DFT results

Calculations on D022 titanium trialuminide (space group I4/mmm, no. 139) with DFT-PBEsol yield a mean density of states in a window of roughly ±0.2 eV centred on E_F of 0.432 states/eV per atom and an avg. Fermi velocity v_F of 4.627 10⁵ m/s. Calculations on CdAsTe3 (space group C2/m) (-3% biaxial strain in the (001) plane, other dimensions held) with PBE+D3(BJ) yield a mean density of states in a window of roughly ±0.2 eV centred on E_F of 0.283 states/eV per atom and an average in-plane normal stress (+ tensile, − compressive) of -2.194 GPa.